Simulation summary

compound, system, method, net number of unpaired spins (1.3 Å apart), net number of unpaired spins (1.4 Å apart), net number of unpaired spins (1.5 Å apart), net number of unpaired spins (1.6 Å apart), net number of unpaired spins (1.8 Å apart), net number of unpaired spins (2 Å apart)
two-atom system of uncharged Al and Tl in free space, "lowest electronic state found, spin-unrestricted", scalar-relativistic r²SCAN, 2, 2, 2, 2, 2, 2